DFT results

Calculations on Li2AgAl (Fm-3m) with vdW-DF2 yield an elastic stiffness constant C44 of 44.14 GPa and a Poisson's ratio from the Hill-averaged bulk and shear moduli of 0.308.